{"formula": "PbHgSTe", "sg": "R3m", "xc": "MACE-MPA-0 (machine-learned potential)", "volume [Å³ per atom]": 36.1}
{"formula": "TaSiC2", "sg": "P3m1", "xc": "DFT (PBEsol)", "density of states within about 0.4 eV of the Fermi level [states/eV per atom]": 0.338}
{"formula": "Sc4YN5", "sg": "I4/mmm", "xc": "PET-MAD-S 1.6+D3(BJ) (machine-learned potential)", "lowest optical phonon at the zone centre (negative if imaginary) [cm⁻¹]": 137.8}
{"formula": "CoNiSi4", "sg": "R-3m", "xc": "rev-vdW-DF2", "theoretical band gap [eV]": 0.00}
{"formula": "thortveitite-type Mn2P2O7", "case": "at 3 gigapascals", "xc": "DFT (PBE)", "net magnetic moment [μB per atom]": 0.91}
{"formula": "SnSi3C4", "sg": "P-43m", "xc": "DFT (PBEsol)", "remark": "without LO-TO splitting", "highest zone-center phonon frequency [cm⁻¹]": 782}
{"formula": "V2CN", "sg": "P4/mmm", "xc": "DFT-LDA", "remark": "without LO-TO splitting", "highest zone-center phonon frequency [cm⁻¹]": 636}
{"formula": "ScTaO4", "sg": "P-4m2", "case": "at 3 gigapascals", "xc": "DFT (PBEsol)", "volume [Å³ per atom]": 10.3}